Simulation summary

| compound | symmetry | case | functional | result |
|---|---|---|---|---|
| LaAu5Ga2Sn | P4/mmm | neutral Au vacancy defect (Vac(Au)) (8-fold site), supercell size: 36 atoms | r2SCAN | density of states within about 0.4 eV of the Fermi energy 0.383 states/eV per atom |
| Ca8Bi5S | I-4 | - | HSE06 | density of states within about 0.4 eV of the Fermi energy 0.358 states/eV per atom |
| LaCoNiGa5 | Imm2 | - | PBEsol | density of states within about 0.4 eV of the Fermi energy 0.424 states/eV per atom; G_VRH 52.86 GPa; E_VRH 135.1 GPa; Γ-point frequency of the computational cell's topmost phonon branch 331.5 cm⁻¹; ΔH_mix relative to LaCo2Ga5 (Immm) and LaNi2Ga5 (Immm) -4.245 meV atom⁻¹; Poisson's ratio (Hill) 0.278 |
| LaZnAl | P4/nmm | Y dopant on a La site (Y(La)), doped with 12.5% yttrium | v2-sregTM | density of states within about 0.4 eV of the Fermi energy 0.799 states/eV per atom |
| Ir5Rh3 | Cmmm | neutral Ir vacancy (site 3 of 3), 32-atom cell | HSE06 | density of states within about 0.4 eV of the Fermi energy 0.801 states/eV per atom |
| 3R-tantalum diselenide | R3m | In dopant on a Ta site (In(Ta)), doped with 14.3% indium | rVV10 | density of states within about 0.4 eV of the Fermi energy 0.552 states/eV per atom |
| MgPt4PdSb | P4/mmm | neutral Pd-on-Mg antisite (Pd(Mg)), supercell size: 28 atoms | HSE06 | density of states within about 0.4 eV of the Fermi energy 0.375 states/eV per atom |
| AgCu7 | P2/m | Cd dopant on a Cu site (Cd(Cu)) (site 5 of 5), sublattice concentration 1/28 | PBEsol | density of states within about 0.4 eV of the Fermi energy 0.299 states/eV per atom |